Calculations on an O vacancy near the interface of amorphous SiO2 on amorphous InGaZnO4 (model 2) (2.3 Å into the amorphous InGaZnO4 from interface 1, total charge +1, reaction: H in the O vacancy → the vacancy + H on a nearby anion) with r2SCAN (remark: one path at one site in one model; may include a change elsewhere in the stack; the products have a lower arrangement; the end differs between HSE06 and r2SCAN; only H's modes are counted; not checked against measurements) yield a zero-point vibrational energy (ZPVE) correction to the forward barrier height, with H of -0.067 eV, a ZPE correction to E_a,fwd with D in place of H of -0.048 eV, a ΔZPE of the reverse barrier with hydrogen of -0.182 eV, a ZPE correction to the reverse activation energy (D) of -0.129 eV, a ZPE(final state) − ZPE(initial state), H isotope of 0.114 eV and a ZPE(final state) − ZPE(initial state), D isotope of 0.081 eV.

Calculations on near-interfacial V_O in an amorphous HfO2/InGa3Zn2O8 bilayer, both layers amorphous (0.2 Å into the amorphous HfO2 from interface 1, total charge 0, reaction: the O vacancy + H2 → 2 H on its cations) with r2SCAN (remark: one path at one site in one model; the products have a lower arrangement; only H's modes are counted, with one too many at the saddle; not checked against measurements) yield a zero-point vibrational energy (ZPVE) correction to the forward barrier height, with H of -0.084 eV, a ZPE correction to E_a,fwd with D in place of H of -0.059 eV, a ΔZPE of the reverse barrier with hydrogen of -0.076 eV, a ZPE correction to the reverse activation energy (D) of -0.054 eV, a ZPE(final state) − ZPE(initial state), H isotope of -0.008 eV and a ZPE(final state) − ZPE(initial state), D isotope of -0.006 eV.